First-principles data

crystalline SiO$_{2}$ in the α-cristobalite form, (101) face, with 4.9 F atoms/nm², ligand transfer F* + ZrCl4 → Cl* + ZrFCl3, which hands Cl to a top Si atom (originally bonded to 3 O and 1 F), 1.63 nm² cell by r2SCAN+rVV10 => Cl-Si separation at the saddle point (bond formed in the reaction) 2.25 angstrom, Zr-F separation at the saddle point (bond formed in the reaction) 2.14 angstrom, r(Zr-Cl) at the TS, bond broken 2.65 angstrom, r(F-Si) at the TS, bond broken 1.85 angstrom, lower limit of the imaginary vibrational frequency at the transition state 35 cm-1